| Compound | Functional | Formation enthalpy [eV atom⁻¹] | experimental value |
|---|---|---|---|
| rutile titanium(IV) oxide | PBEsol | -3.11 | formation enthalpy -944 kJ/mol, or -3.261 eV/atom (rutile, 298 K) |